Computed values

- Co3Ir (Imm2): PBE mean distance from Ir to its 12 nearest neighbours 2.570 Å